LAK run on ordered Hf0.8Zr0.2N [I4/mmm], (001) plane strained biaxially by +2%, remaining dimensions unchanged finished: computed band gap = 0.00 eV